MoSi2-type Ti2Zn [I4/mmm], r2SCAN structure by PBEsol + Boltzmann transport with a constant mean free path (remark: the same calculation in r2SCAN missed its lab check) → apparent carrier density from the size of the mean Hall coefficient at 295 K 6.43 ×10²² cm⁻³, Hall mobility at 295 K per nm of mean free path 0.927 cm²/(V s)
YPt2Si2 [I4/mmm], r2SCAN structure by HSE06 + Boltzmann transport with a constant mean free path (remark: the same calculation in r2SCAN missed its lab check) → apparent carrier density from the size of the mean Hall coefficient at 295 K 5.83 ×10²² cm⁻³, Hall mobility at 295 K per nm of mean free path 0.949 cm²/(V s)
rhombohedral Zn3Au6Sr2 [R-3c], DFT-r2SCAN optimised crystal structure by HSE06 + Boltzmann transport with a constant mean free path (remark: the same calculation in r2SCAN missed its lab check; the mean Hall coefficient's sign depends on the scattering that is assumed) → apparent carrier density from the size of the mean Hall coefficient at 295 K 9.08 ×10²² cm⁻³, Hall mobility at 295 K per nm of mean free path 0.397 cm²/(V s)
monoclinic Bi2Ni [C2/m], crystal structure from r²SCAN, cell edges b, c, a in order of increasing length by PBEsol + Boltzmann transport with a constant mean free path (remark: the same calculation in r2SCAN missed its lab check; the mean Hall coefficient's sign depends on the scattering that is assumed) → apparent carrier density from the size of the mean Hall coefficient at 295 K 3.83 ×10²² cm⁻³, Hall mobility at 295 K per nm of mean free path 0.947 cm²/(V s)
Li7Ge2 [Cmmm], r2SCAN structure, axes c < a < b by r2SCAN + Boltzmann transport with a constant mean free path (remark: this method missed its lab check; so anisotropic that a polycrystal's value can lie far from the mean) → apparent carrier density from the size of the mean Hall coefficient at 295 K 2.23 ×10²² cm⁻³, Hall mobility at 295 K per nm of mean free path 0.567 cm²/(V s)
cubic PbCdNa2 [F-43m], DFT-r2SCAN optimised crystal structure by LAK + Boltzmann transport with a constant mean free path (remark: the same calculation in r2SCAN missed its lab check) → apparent carrier density from the size of the mean Hall coefficient at 295 K 0.236 ×10²² cm⁻³, Hall mobility at 295 K per nm of mean free path 4.03 cm²/(V s)
hexagonal Sn5Ba [P6/mmm], DFT-r2SCAN optimised crystal structure by LAK + Boltzmann transport with a constant mean free path (remark: the same calculation in r2SCAN missed its lab check; so anisotropic that a polycrystal's value can lie far from the mean) → apparent carrier density from the size of the mean Hall coefficient at 295 K 9.24 ×10²² cm⁻³, Hall mobility at 295 K per nm of mean free path 0.522 cm²/(V s)
cubic AlAgLi2 [F-43m], DFT-r2SCAN optimised crystal structure by HSE06 + Boltzmann transport with a constant mean free path (remark: the same calculation in r2SCAN missed its lab check) → apparent carrier density from the size of the mean Hall coefficient at 295 K 10.1 ×10²² cm⁻³, Hall mobility at 295 K per nm of mean free path 0.695 cm²/(V s)
orthorhombic In2Ba [Imma], crystal structure from r²SCAN, cell edges a, b, c in order of increasing length by r2SCAN with spin–orbit coupling + Boltzmann transport with a constant mean free path (remark: the same calculation in r2SCAN missed its lab check) → apparent carrier density from the size of the mean Hall coefficient at 295 K 0.655 ×10²² cm⁻³, Hall mobility at 295 K per nm of mean free path 1.52 cm²/(V s)
tetragonal Cu4RbS3 [P4/mmm], DFT-r2SCAN optimised crystal structure by r2SCAN with spin–orbit coupling + Boltzmann transport with a constant mean free path (remark: the same calculation in r2SCAN missed its lab check; so anisotropic that a polycrystal's value can lie far from the mean) → apparent carrier density from the size of the mean Hall coefficient at 295 K 0.624 ×10²² cm⁻³, Hall mobility at 295 K per nm of mean free path 3.32 cm²/(V s)
hexagonal InPtY [P-62m], DFT-r2SCAN optimised crystal structure by LAK + Boltzmann transport with a constant mean free path (remark: the same calculation in r2SCAN missed its lab check; so anisotropic that a polycrystal's value can lie far from the mean) → apparent carrier density from the size of the mean Hall coefficient at 295 K 1.33 ×10²² cm⁻³, Hall mobility at 295 K per nm of mean free path 3.13 cm²/(V s)
α-Zr [P63/mmc], r2SCAN structure by r2SCAN + Boltzmann transport with a constant mean free path (remark: this method missed its lab check) → apparent carrier density from the size of the mean Hall coefficient at 295 K 3.83 ×10²² cm⁻³, Hall mobility at 295 K per nm of mean free path 1.14 cm²/(V s)